Relaxed structures from a DFT study of Au on Mg's site in MgZnO2 (Pmc21)

They can include metastable forms and reference structures, such as a clean host or a free molecule. Learned potentials proposed many of the starting structures, and made any amorphous part.

A periodic cell (AuMg15O32Zn16, charge -1), relaxed in DD-RSH-CAM with forces of up to 0.13 eV/Å left:
64
Lattice="-6.5291 5.614 5.1527 -6.5291 5.614 -5.1527 -6.5291 -5.614 5.1527" pbc="T T T"
Mg -6.515 4.656 -2.478
O -8.178 3.742 -1.995
O -4.862 3.738 -1.979
O -9.801 6.52 -1.982
Mg -6.541 0.942 -0.026
Mg -3.304 0.943 -0.011
Mg -9.817 0.958 0.003
Zn -11.426 3.733 0.013
Zn -8.186 3.709 -0.006
Zn -4.873 3.719 0.001
Mg -9.784 6.539 -0.023
Zn -11.327 9.294 -0.046
O -8.152 1.827 0.57
O -4.929 1.832 0.572
O -6.533 4.598 0.555
O -13.052 4.735 0.592
O -9.769 4.71 0.605
O -11.397 7.422 0.567
O -11.267 1.963 0.683
O -12.973 9.934 0.706
Zn -4.892 1.85 2.548
Mg -6.532 4.628 2.533
Mg -3.264 -0.955 2.567
Mg -9.798 -0.939 2.558
Mg -6.519 -0.946 2.57
Zn -8.179 1.848 2.55
Zn -11.455 1.868 2.598
Mg -13.053 4.682 2.552
Mg -9.789 4.663 2.563
Zn -14.701 7.48 2.56
Zn -11.423 7.486 2.55
Zn -14.677 1.888 2.672
O -8.163 -1.834 3.133
O -4.879 3.737 3.127
O -4.894 -1.842 3.164
O -9.787 0.906 3.183
O -6.53 0.923 3.171
O -8.167 3.73 3.153
O -14.684 3.803 3.163
O -11.434 3.793 3.159
O -16.323 6.538 3.185
O -13.059 6.545 3.162
O -9.805 6.532 3.178
O -13.057 0.922 3.325
Zn -8.167 -1.744 5.111
Mg -9.812 0.964 5.13
Mg -6.522 0.973 5.136
Zn -8.203 3.698 5.14
Zn -14.678 3.77 5.146
Zn -11.443 3.755 5.133
Mg -13.057 0.941 5.374
Au -7.066 -4.993 5.51
O -8.176 1.82 5.728
O -14.751 1.904 5.684
O -11.379 1.906 5.707
O -16.311 4.701 5.749
O -8.427 -3.501 5.82
O -9.826 -0.87 5.756
O -13.058 4.711 5.761
O -9.819 4.684 5.757
Mg -9.793 -0.931 7.71
Zn -14.713 1.882 7.706
Zn -11.423 1.883 7.728
O -13.067 0.91 7.791

A periodic cell (AuMg15O32Zn16, charge -2, net moment 1 μB), relaxed in DD-RSH-CAM with forces of up to 0.10 eV/Å left:
64
Lattice="-6.5291 5.614 5.1527 -6.5291 5.614 -5.1527 -6.5291 -5.614 5.1527" pbc="T T T"
Mg -9.774 4.678 -2.58
Mg -6.52 4.682 -2.456
O -8.188 3.745 -1.961
O -4.853 3.742 -1.966
O -9.799 6.52 -1.959
Mg -6.512 0.941 -0.013
Mg -9.798 0.956 -0.002
Mg -3.23 0.952 0.002
Zn -8.196 3.702 0.014
Zn -4.843 3.7 0.008
Zn -11.414 3.777 0.005
Mg -9.795 6.58 -0.02
Zn -11.435 9.387 0.005
O -6.516 4.552 0.523
O -8.124 1.811 0.578
O -4.896 1.811 0.579
O -13.048 4.744 0.602
O -9.755 4.755 0.612
O -11.409 7.457 0.571
O -11.065 2.093 0.822
O -13.06 9.989 0.806
Mg -6.525 4.619 2.51
Zn -11.419 7.5 2.548
Mg -9.794 -0.936 2.579
Mg -6.523 -0.946 2.594
Zn -8.18 1.848 2.558
Zn -4.874 1.85 2.561
Mg -16.32 4.672 2.576
Mg -13.048 4.689 2.565
Mg -9.786 4.673 2.567
Zn -14.677 7.501 2.557
Zn -14.649 1.876 2.653
Zn -11.436 1.882 2.7
O -8.163 3.734 3.144
O -4.885 3.733 3.144
O -8.164 -1.837 3.158
O -4.876 -1.827 3.153
O -9.762 0.895 3.224
O -6.523 0.922 3.183
O -14.673 3.818 3.177
O -11.429 3.828 3.202
O -16.296 6.543 3.173
O -9.8 6.544 3.181
O -13.046 6.551 3.175
O -13.048 0.932 3.347
Au -6.391 -4.631 4.989
Mg -6.522 0.983 5.145
Zn -14.688 3.791 5.146
Zn -8.145 -1.86 5.166
Mg -9.777 0.949 5.162
Zn -11.409 3.783 5.169
Zn -8.142 3.753 5.154
Mg -13.054 0.941 5.423
O -8.162 1.835 5.734
O -14.769 1.939 5.666
O -11.336 1.926 5.694
O -9.801 -0.888 5.775
O -16.318 4.714 5.769
O -13.05 4.712 5.785
O -9.773 4.709 5.767
O -8.391 -3.596 5.903
O -13.08 0.904 7.525
Zn -14.718 1.893 7.693
Zn -11.424 1.874 7.738

A periodic cell (AuMg15O32Zn16, charge -3), relaxed in DD-RSH-CAM:
64
Lattice="-6.5291 5.614 5.1527 -6.5291 5.614 -5.1527 -6.5291 -5.614 5.1527" pbc="T T T"
Mg -9.782 4.697 -2.54
Mg -6.525 4.68 -2.494
O -4.868 3.709 -1.994
O -8.177 3.752 -1.988
O -9.816 6.577 -2.014
Mg -6.466 0.894 -0.06
Mg -3.246 0.888 -0.05
Mg -9.809 6.668 -0.081
Au -12.617 1.203 0.022
Zn -11.423 3.622 0.012
Zn -8.229 3.689 -0.002
Zn -4.854 3.686 -0.012
Zn -11.463 9.458 0.003
Mg -9.843 1.065 0.066
O -9.731 4.873 0.448
O -8.022 1.782 0.49
O -4.879 1.795 0.546
O -6.519 4.542 0.511
O -11.436 7.513 0.535
O -13.041 4.734 0.595
O -13.109 10.072 0.748
O -10.325 2.563 1.3
Mg -9.881 4.435 2.374
Zn -8.309 1.855 2.462
Zn -4.925 1.858 2.529
Mg -6.569 4.593 2.49
Zn -11.406 7.453 2.514
Mg -9.797 -0.966 2.587
Mg -6.548 -0.944 2.609
Zn -14.65 1.875 2.592
Mg -16.344 4.683 2.597
Mg -13.078 4.679 2.554
Zn -14.681 7.5 2.574
Zn -11.434 1.874 2.716
O -4.889 -1.803 3.137
O -8.184 3.719 3.141
O -4.918 3.748 3.14
O -9.823 6.443 3.123
O -13.04 6.536 3.134
O -8.178 -1.886 3.158
O -6.571 0.939 3.158
O -14.703 3.805 3.159
O -16.28 6.545 3.196
O -9.773 0.812 3.303
O -13.059 0.927 3.34
O -11.53 3.833 3.3
Mg -6.534 0.979 5.12
Zn -8.176 3.729 5.141
Zn -14.696 3.828 5.138
Zn -8.132 -1.899 5.166
Mg -9.787 0.917 5.218
Zn -11.421 3.743 5.235
Mg -13.074 0.932 5.446
O -8.167 1.824 5.746
O -14.769 1.976 5.652
O -8.389 -3.665 5.833
O -9.8 -0.937 5.796
O -11.353 1.883 5.761
O -13.064 4.702 5.807
O -9.782 4.684 5.798
O -16.324 4.753 5.78
O -13.138 0.868 7.56
Zn -14.769 1.844 7.67
Zn -11.479 1.848 7.853

A periodic cell (AuMg15O32Zn16, charge +1), relaxed in DD-RSH-CAM with forces of up to 0.31 eV/Å left:
64
Lattice="-6.5291 5.614 5.1527 -6.5291 5.614 -5.1527 -6.5291 -5.614 5.1527" pbc="T T T"
Mg -6.527 4.639 -2.604
Mg -9.774 4.667 -2.588
O -8.154 3.763 -1.967
O -4.899 3.764 -1.967
O -9.817 6.52 -1.95
Mg -9.644 0.856 -0.07
Mg -3.407 0.857 -0.07
Mg -6.526 0.937 -0.011
Zn -8.127 3.743 0.025
Zn -4.925 3.743 0.025
Zn -11.362 3.82 -0.048
Mg -13.055 6.546 0.004
Mg -9.792 6.556 0.02
Zn -11.427 9.344 0.002
Au -13.062 1.394 0.225
O -11.176 1.834 0.533
O -8.123 1.853 0.592
O -4.929 1.853 0.592
O -13.055 4.626 0.596
O -9.767 4.693 0.607
O -11.422 7.443 0.583
O -13.055 10.195 0.633
O -6.526 4.747 0.665
Mg -6.526 -0.951 2.558
Mg -9.806 -0.948 2.565
Zn -14.789 1.882 2.631
Zn -11.321 1.882 2.631
Zn -8.13 1.872 2.584
Zn -4.921 1.872 2.584
Mg -13.055 4.655 2.575
Mg -9.78 4.655 2.562
Zn -14.661 7.5 2.559
Zn -11.449 7.5 2.56
Mg -6.526 4.698 2.663
O -13.055 0.971 3.026
O -8.168 -1.849 3.146
O -4.883 -1.85 3.146
O -14.695 3.747 3.145
O -11.415 3.747 3.144
O -16.298 6.522 3.138
O -9.812 6.522 3.138
O -9.764 0.906 3.201
O -6.525 0.898 3.193
O -8.156 3.764 3.16
O -4.896 3.765 3.16
O -13.055 6.517 3.174
Zn -8.22 -1.795 5.105
Mg -13.055 0.945 5.089
Zn -14.674 3.723 5.15
Zn -11.437 3.724 5.149
Mg -9.788 0.942 5.172
Zn -8.154 3.731 5.154
O -8.406 -3.778 5.688
O -14.665 1.836 5.732
O -11.445 1.836 5.73
O -8.158 1.83 5.736
O -13.055 4.683 5.742
O -9.815 -0.92 5.76
O -16.297 4.654 5.752
O -9.814 4.654 5.752
Mg -9.801 -0.959 7.714
Zn -14.757 1.905 7.714
Zn -11.351 1.906 7.711
O -13.053 1.073 8.516

A periodic cell (AuMg15O32Zn16, charge +2, net moment 1 μB), relaxed in HSE06 with forces of up to 0.19 eV/Å left:
64
Lattice="-6.5291 5.614 5.1527 -6.5291 5.614 -5.1527 -6.5291 -5.614 5.1527" pbc="T T T"
Mg -6.525 4.647 -2.652
Mg -9.783 4.677 -2.56
O -8.124 3.803 -1.974
O -4.926 3.802 -1.974
O -9.816 6.537 -1.925
Mg -9.629 0.86 -0.078
Mg -3.423 0.859 -0.079
Mg -6.525 0.951 -0.003
Zn -8.134 3.747 0.028
Zn -4.919 3.747 0.027
Zn -11.391 3.803 -0.037
Mg -13.055 6.545 0.014
Mg -9.802 6.563 0.048
Zn -11.301 9.302 -0.048
Au -13.054 1.213 0.319
O -11.174 1.83 0.51
O -13.055 10.146 0.502
O -8.123 1.87 0.594
O -4.927 1.871 0.595
O -13.055 4.634 0.611
O -9.779 4.686 0.594
O -11.439 7.48 0.603
O -6.527 4.73 0.708
O -13.054 1.063 2.347
Mg -9.795 4.662 2.547
Mg -9.799 -0.935 2.591
Mg -6.526 -0.941 2.569
Zn -14.883 1.948 2.56
Zn -11.225 1.948 2.561
Zn -8.124 1.867 2.573
Zn -4.928 1.866 2.574
Mg -13.055 4.66 2.59
Zn -14.651 7.522 2.581
Zn -11.459 7.522 2.581
Mg -6.525 4.686 2.729
O -16.275 6.526 3.13
O -9.835 6.525 3.129
O -8.163 -1.84 3.162
O -4.89 -1.84 3.162
O -9.763 0.923 3.229
O -6.526 0.915 3.201
O -14.692 3.749 3.176
O -11.418 3.75 3.177
O -8.178 3.759 3.157
O -4.873 3.758 3.156
O -13.055 6.535 3.18
Zn -8.19 -1.811 5.115
Zn -8.281 3.689 5.105
Mg -9.779 0.95 5.202
Zn -14.662 3.73 5.172
Zn -11.448 3.73 5.172
Mg -13.055 0.964 5.435
O -8.407 -3.783 5.661
O -9.802 -0.929 5.746
O -13.055 4.691 5.749
O -14.686 1.854 5.789
O -11.425 1.854 5.79
O -8.142 1.867 5.756
O -16.289 4.664 5.772
O -9.821 4.665 5.773
Mg -9.786 -0.95 7.699
Zn -14.767 1.912 7.804
Zn -11.344 1.911 7.805
O -13.057 1.052 8.589

A periodic cell (AuMg15O32Zn16, charge +2, net moment 1 μB), relaxed in DD-RSH-CAM with forces of up to 0.17 eV/Å left:
64
Lattice="-6.5291 5.614 5.1527 -6.5291 5.614 -5.1527 -6.5291 -5.614 5.1527" pbc="T T T"
Mg -9.778 4.691 -2.565
Mg -6.526 4.654 -2.61
O -8.132 3.81 -1.967
O -4.92 3.81 -1.967
O -9.803 6.546 -1.933
Mg -9.63 0.861 -0.075
Mg -3.42 0.861 -0.074
Zn -11.242 9.251 -0.065
Mg -6.525 0.945 -0.007
Zn -8.136 3.74 0.035
Zn -4.916 3.74 0.035
Zn -11.382 3.827 -0.04
Mg -13.055 6.543 0.013
Mg -9.783 6.545 0.036
Au -13.05 1.312 0.287
O -11.163 1.842 0.488
O -8.12 1.861 0.594
O -4.93 1.861 0.594
O -13.055 4.644 0.61
O -9.767 4.689 0.606
O -11.418 7.442 0.598
O -13.055 9.921 0.581
O -6.526 4.731 0.711
O -13.057 1.059 2.289
Zn -14.87 1.957 2.53
Zn -11.242 1.955 2.53
Mg -9.8 4.681 2.549
Mg -9.803 -0.922 2.587
Mg -6.526 -0.928 2.573
Zn -8.127 1.863 2.573
Zn -4.925 1.863 2.573
Mg -13.055 4.666 2.581
Zn -14.652 7.52 2.58
Zn -11.458 7.52 2.58
Mg -6.526 4.675 2.721
O -16.274 6.531 3.142
O -9.836 6.531 3.142
O -8.17 -1.817 3.159
O -4.883 -1.817 3.159
O -9.779 0.932 3.22
O -6.526 0.922 3.205
O -14.694 3.76 3.169
O -11.416 3.759 3.17
O -8.183 3.768 3.156
O -4.869 3.768 3.155
O -13.055 6.534 3.18
Zn -8.198 -1.787 5.112
Zn -8.338 3.637 5.088
Mg -9.798 0.93 5.19
Zn -14.654 3.734 5.169
Zn -11.455 3.734 5.169
Mg -13.055 0.972 5.527
O -8.412 -3.774 5.64
O -9.813 -0.925 5.758
O -8.163 1.828 5.751
O -14.692 1.859 5.799
O -11.419 1.859 5.801
O -16.286 4.667 5.771
O -13.055 4.695 5.756
O -9.824 4.667 5.771
Mg -9.782 -0.933 7.702
Zn -14.774 1.928 7.818
Zn -11.338 1.927 7.821
O -13.058 1.066 8.566

A periodic cell (AuMg15O32Zn16, charge +2, atomic moments summing to 0.9 μB), relaxed in r2SCAN with forces of up to 0.23 eV/Å left:
64
Lattice="-6.5291 5.614 5.1527 -6.5291 5.614 -5.1527 -6.5291 -5.614 5.1527" pbc="T T T"
Mg -6.525 4.631 -2.674
Mg -9.783 4.669 -2.561
O -8.124 3.797 -1.977
O -4.925 3.797 -1.978
O -9.82 6.525 -1.923
Mg -9.635 0.863 -0.078
Mg -3.417 0.864 -0.078
Mg -6.525 0.957 0.002
Zn -8.132 3.745 0.025
Zn -4.92 3.748 0.024
Zn -11.392 3.8 -0.034
Mg -13.055 6.547 0.013
Mg -9.802 6.567 0.046
Zn -11.325 9.3 -0.035
Au -13.055 1.208 0.318
O -11.158 1.862 0.524
O -13.054 10.134 0.489
O -8.127 1.869 0.595
O -4.924 1.871 0.595
O -13.055 4.644 0.612
O -9.777 4.689 0.595
O -11.439 7.473 0.611
O -6.526 4.732 0.707
O -13.056 1.048 2.379
Mg -9.791 4.656 2.549
Mg -9.798 -0.943 2.59
Mg -6.526 -0.94 2.568
Zn -14.883 1.946 2.572
Zn -11.229 1.945 2.574
Zn -8.13 1.872 2.576
Zn -4.922 1.869 2.575
Mg -13.055 4.66 2.59
Zn -14.656 7.512 2.593
Zn -11.454 7.512 2.593
Mg -6.525 4.686 2.725
O -16.286 6.52 3.131
O -9.824 6.519 3.131
O -8.159 -1.841 3.159
O -4.894 -1.841 3.16
O -9.761 0.913 3.23
O -6.527 0.915 3.202
O -14.69 3.755 3.175
O -11.419 3.756 3.175
O -8.176 3.759 3.161
O -4.874 3.756 3.16
O -13.055 6.53 3.187
Zn -8.19 -1.81 5.117
Zn -8.255 3.689 5.118
Mg -9.78 0.955 5.199
Zn -14.664 3.736 5.169
Zn -11.445 3.739 5.168
Mg -13.055 0.966 5.404
O -8.423 -3.748 5.675
O -9.805 -0.923 5.748
O -14.686 1.857 5.776
O -11.424 1.86 5.775
O -8.141 1.861 5.763
O -16.301 4.666 5.771
O -13.055 4.699 5.751
O -9.808 4.668 5.772
Mg -9.79 -0.957 7.702
Zn -14.761 1.911 7.789
Zn -11.351 1.912 7.789
O -13.055 1.048 8.564
